First-principles data

## HF-mediated Si–N bond cleavage in the SiF3-NH2 cluster model of SiN_x in water, explicit solvation by 3 further H2O, 1 mol dm⁻³ etchant, by an associative mechanism
PBE0-D3(BJ)/SMD//B3LYP-D4 results
remark: this method missed its lab check; in ωB97M-V/SMD it lies below a neighboring minimum, so is no barrier from that side
Gibbs free energy of the second transition state (H transfer) relative to the separated reactants at 25 °C: -15.8 kJ mol⁻¹

## aqueous reaction in which water, with the aid of NH3, breaks the Si-Cl bond on post-halogen-etch silicon (modeled as the cluster Si(SiH3)3-Cl), explicit solvation by 3 further H2O, 1 mol dm⁻³ etchant, by an associative mechanism
ωB97M-V/SMD//B3LYP-D4 results
remark: this method missed its lab check; in ωB97M-V/SMD it lies below a neighboring minimum, so is no barrier from that side
Gibbs free energy of TS2 (Si–Cl bond cleavage with 2 H transfers) relative to the separated reactants at 25 °C: 17.3 kJ mol⁻¹

## aqueous B(OH)F-OSi(OH)3 + H2O reaction (B-O cleavage, borosilicate glass cluster model), associative pathway in pure water, 3 extra explicit H2O
r2SCAN-D4/SMD//B3LYP-D4 results
remark: this method missed its lab check; in ωB97M-V/SMD it lies below a neighboring minimum, so is no barrier from that side
Gibbs free energy of the second transition state (H transfer) relative to the separated reactants at 25 °C: -5.8 kJ mol⁻¹
free energy of the third activated complex (H transfer) relative to the sum of the individual reactant free energies at 25 °C: 8.5 kJ mol⁻¹

## In(OH)2(H2O)-PH2 + H2O2 reaction in water (In–P bond oxidation, cluster model of InP), 3 more waters included explicitly, 1 mol dm⁻³ etchant, oxidation proceeds stepwise
ωB97M-V/C-PCM//B3LYP-D4 results
remark: this method missed its lab check; in ωB97M-V/SMD it lies below a neighboring minimum, so is no barrier from that side; includes the metal's uptake of water; the metal may hold too few waters
Gibbs free energy change from the isolated reactants to the second transition state (involving 2 H transfers) at 25 °C: -295.0 kJ mol⁻¹

## the aqueous cleavage of the Si-N bond of SiH-NH at a corner of the cage Si4(NH)6, whose other corners bear H (a cluster model of silicon nitride) by water (helped by H3PO4), 3 further explicit waters, etchant at 1 mol/L, associative path
LC-ωPBE-D3(BJ)/SMD//B3LYP-D4 results
remark: this method missed its lab check; in ωB97M-V/SMD it lies below a neighboring minimum, so is no barrier from that side
ΔG(separated reactants → TS2) for Si–N bond cleavage with transfer of hydrogen at 25 °C: -27.9 kJ mol⁻¹

## hydrolysis of the Si-Si bond in SiH(OH)2-SiH3 (a cluster model of silicon) in aqueous solution, pure water, 3 explicit water molecules added, direct reaction, no adduct formed
LC-ωPBE-D3(BJ)/SMD//B3LYP-D4 results
remark: this method missed its lab check; in ωB97M-V/SMD it lies below a neighboring minimum, so is no barrier from that side
Gibbs free energy change from the isolated reactants to the second transition state (involving 2 H transfers) at 25 °C: 76.6 kJ mol⁻¹

## the aqueous cleavage of the Si-Si bond of Si(SiH3)3-SiH3 (a cluster model of silicon) by water, 3 further explicit waters, in pure water, direct path with no adduct
ωB97M-V/SMD//B3LYP-D4 results
remark: this method missed its lab check; in ωB97M-V/SMD it lies below a neighboring minimum, so is no barrier from that side
Gibbs free energy change from the isolated reactants to the second transition state (involving 2 H transfers) at 25 °C: 138.6 kJ mol⁻¹

## wet-etch step in which aqueous HF2⁻ and NH4⁺ together break the Si-Ge bond of the SiGe model SiH2(GeH3)-GeH3, associative route in 1 M pre-associated etchant with 3 extra explicit solvent waters
ωB97M-V/SMD//B3LYP-D4 results
remark: this method missed its lab check; no saddle was found, so a constrained structure stands in for it; in ωB97M-V/SMD it lies below a neighboring minimum, so is no barrier from that side
Gibbs free energy change ΔG on going from the separated reactants to the second TS (Si–Ge scission) at 25 °C: 81.4 kJ mol⁻¹

## the aqueous oxidation of the Si-Si bond of SiF3-SiH3 (a cluster model of silicon) by HO2⁻, 3 further explicit waters, etchant at 1 mol/L, multistep oxidation
PBE0-D3(BJ)/SMD//B3LYP-D4 results
remark: this method missed its lab check; in ωB97M-V/SMD it lies below a neighboring minimum, so is no barrier from that side
Gibbs free energy change from the isolated reactants to the second transition state (involving 2 H transfers) at 25 °C: 1.9 kJ mol⁻¹
ΔG(isolated reactants → Si–O cleavage TS4) at 25 °C: -26.7 kJ mol⁻¹

## the aqueous oxidation of the Ge-Si bond of GeH(SiH3)F-SiH3 (a cluster model of SiGe) by HO2⁻, 3 further explicit waters, etchant at 1 mol/L, multistep oxidation
ωB97M-V/SMD//B3LYP-D4 results
remark: this method missed its lab check; the vibrations don't confirm a saddle
Gibbs energy of the second transition state relative to the separated reactants (Si-O forms and Ge-O breaks, 25 °C): 18.7 kJ/mol

## the aqueous cleavage of the Si-N bond of Si(OH)-NH at a corner of the cage Si4(NH)6, whose other corners bear H (a cluster model of silicon nitride) by acid hydrolysis with H3O⁺, 3 further explicit waters, etchant at 1 mol/L, associative path
ωB97M-V/SMD//B3LYP-D4 results
remark: this method missed its lab check; in ωB97M-V/SMD it lies below a neighboring minimum, so is no barrier from that side
ΔG(separated reactants → TS2) for Si–N bond cleavage with transfer of hydrogen at 25 °C: -11.5 kJ mol⁻¹

## H3O⁺-promoted acid hydrolysis of the Si–N bond at the Si(OH)2-NH unit of the silicon nitride model ring Si(OH)2NH(SiH2NH)3 in water, explicit solvation by 3 further H2O, 1 mol dm⁻³ etchant, by an associative mechanism
r2SCAN-D4/SMD//B3LYP-D4 results
remark: this method missed its lab check; in ωB97M-V/SMD it lies below a neighboring minimum, so is no barrier from that side
Gibbs free energy of the second transition state (H transfer) relative to the separated reactants at 25 °C: 30.7 kJ mol⁻¹
Gibbs energy ΔG of the Si–N bond-breaking transition state TS3 at 25 °C referenced to infinitely separated reactants: 39.1 kJ mol⁻¹